r2SCAN run on ditungsten trinitride, O substituting for N (3-fold site) in a sheet, sublattice concentration 1/21 finished: WF = 7.19 eV
HSE06+D3(BJ) run on Pt2Se8SnTi [P3m1], neutral vacant Se site (site 1 of 8), 36-atom host supercell finished: density of electronic states g(E) within roughly 0.4 eV on either side of the Fermi level = 0.217 states/eV per atom
HSEsol run on Y3Sc2 [R-3m] finished: density of electronic states g(E) within roughly 0.4 eV on either side of the Fermi level = 1.300 states/eV per atom
HSE06 run on As2CoMo (10-10) [P6_3/mmc], 8.9 Å thin film finished: density of electronic states g(E) within roughly 0.2 eV on either side of the Fermi level = 0.534 states/eV per atom
HSE06 run on Sb2SnTe4 [R-3m], Mn substituting for Sn, sublattice concentration 1/4 finished: computed largest eigenvalue gap in the neighborhood of the Fermi level = 0.688 eV, computed E_LUMO − E_HOMO = 0.688 eV, total magnetization of the cell = 5 μ_B, highest spin magnetic moment among all atomic sites = 4.645 μ_B
HSE03+SOC run on HfSe4Te [C2/m], 2D form, 3 ML finished: electron affinity χ = 4.69 eV
PBEsol run on Co4Fe4Mn2PdPt [C2/m] finished: formation energy per atom = 0.01 eV atom⁻¹
r2SCAN run on Sn4Ti7 (10-11) [R-3m], 9.5 Å thin film finished: E_surf = 1.70 J m-2
MACE-MPA-0 (machine-learned potential) run on MnPdS2 [R-3m] (remark: without LO-TO splitting) finished: highest-frequency Γ mode without LO–TO splitting = 388 cm^-1
r2SCAN run on AuGeP2 (1 1 0) [I-42d], 7.8 Å thin film finished: electron affinity χ = 5.08 eV
r2SCAN+SOC run on Mg4Au2Sn [R-3m] finished: atomic volume = 20.7 Å3/atom
CHGNet 0.3.0 (machine-learned potential) run on InIr2U2 (1 0 0) [P4/mbm], 11.4 Å thin film finished: E_surf = 0.94 J m-2
r2SCAN+D3(BJ)-ATM+SOC run on Sc2Te [I4/mmm], neutral Sc antisite on the Te site, 30-atom host supercell finished: density of electronic states g(E) within roughly 0.4 eV on either side of the Fermi level = 0.931 states/eV per atom
r2SCAN+rVV10 run on Cl6KNaOs [P312] finished: highest spin magnetic moment among all atomic sites = 1.315 μ_B
B1WC run on In3PSb2 [P3m1], neutral P-on-In antisite (site 4 of 6), 36-atom cell (remark: doubtful: the k-mesh, or the interpolation on it, may be too coarse) finished: computed largest eigenvalue gap in the neighborhood of the Fermi level = 0.386 eV, computed E_LUMO − E_HOMO = 0.386 eV
r2SCAN+SOC run on Rh2W (0 0 1) [I4_1/amd], 11.5 Å thin film (remark: doubtful: it includes the strain energy of another functional's geometry) finished: E_surf = 3.34 J m-2